## Au$_3$RhHf$_2$ in P4mm
r2SCAN+rVV10 results
electronic DOS in a window of about ±0.4 eV centered on the Fermi energy: 0.402 states/eV per atom

## NbSeS in P3m1, 3/3 SL
rev-vdW-DF2 results
electronic DOS in a window of about ±0.4 eV centered on the Fermi energy: 0.537 states/eV per atom

## ZnPdO$_2$ in R$\bar{3}$m
r²SCAN results
electronic DOS in a window of about ±0.4 eV centered on the Fermi energy: 0.612 states/eV per atom

## NiCuU$_2$P$_4$ in P2$_1$/m, 2/2 SL
HSE results
electronic DOS in a window of about ±0.4 eV centered on the Fermi energy: 0.227 states/eV per atom
spin polarisation of the electronic states near the Fermi level: 25.77 %
largest on-site spin moment: 1.816 Bohr magnetons

## Po$_3$P$_2$ in R$\bar{3}$m
r2SCAN+D4 results
remark: doubtful
electronic DOS in a window of about ±0.4 eV centered on the Fermi energy: 0.277 states/eV per atom

## Pt$_2$TiZrSi$_4$ in Amm2, 1/1 SL
GGA-PBEsol results
electronic DOS in a window of about ±0.4 eV centered on the Fermi energy: 0.312 states/eV per atom
Γ-point frequency of the computational cell's topmost phonon branch: 485.1 cm^-1

## PbSnIn$_4$Zn$_2$Sr$_2$ in P4mm, 2/2 SL
GAM results
remark: doubtful: the k-mesh, or the interpolation on it, may be too coarse
electronic DOS in a window of about ±0.4 eV centered on the Fermi energy: 0.342 states/eV per atom

## Pd6SeS in Amm2, 1 + 1 superlattice
HSE results
electronic DOS in a window of about ±0.4 eV centered on the Fermi energy: 0.293 states/eV per atom